| Crystal | Space group | Case | Functional | Remark | Result |
|---|---|---|---|---|---|
| ordered Si$_{3.5}$Ge$_{0.5}$C$_{3}$ | Imm2 | +0.8% [001] uniaxial strain | PET-OMat-S (machine-learned potential) | - | volume 11.6 Å³/atom |
| Cs2Y2S3O | Pm | - | MS2 | - | volume 26.8 Å³/atom |
| MgCuZn$_{4}$O$_{6}$ | P3m1 | (0001)-plane biaxial strain: -3% | DFT (PBE) | - | strain normal to the (0001) plane 2.890 % |
| ScTaO4 | Cmmm | -1% biaxial strain in the (100) plane | GW (G0W0 from PBE) | - | theoretical smallest direct gap 4.122 eV |
| Ti$_{3}$AlC$_{2}$ MAX phase | - | +1% [11-20] uniaxial strain | PET-MAD-S 1.6 (machine-learned potential) | - | volume 12.8 Å³/atom |
| Sn$_{7}$ZnSe$_{8}$ | Cm | - | DFT (PBE) | doubtful: it includes the strain energy of another functional's geometry | formation energy -0.39 eV/atom |
| NiAs-type BeSe | - | - | DFT-LDA | - | energy relative to the zinc blende structure 449.9 meV/atom |
| TaNbN2 | C2/m | -2.4% uniaxial strain along [100] | DFT (r2SCAN) | - | density of states within about 0.2 eV of the Fermi level 0.305 states/eV per atom; uniaxial stress, positive in tension -7.519 GPa |
| Hf3Zr3RuN7 | I4mm | - | PET-OMAD-S (machine-learned potential) | - | bulk modulus 251 GPa |
| ordered InP$_{0.5}$As$_{0.5}$ | P-4m2 | - | RPBE | - | volume 28.7 Å³/atom |
| Li$_{2}$HOCl | Pnma | (001)-plane biaxial strain: -1.2% | HSE06@PBE | - | theoretical smallest direct gap 7.013 eV |
| YSc$_{2}$InN$_{4}$ | I-4m2 | (001)-plane biaxial strain: +2% | DFT (PBE) | - | energy relative to the unstrained cell 9.588 meV/atom; mean in-plane stress, positive in tension 5.868 GPa |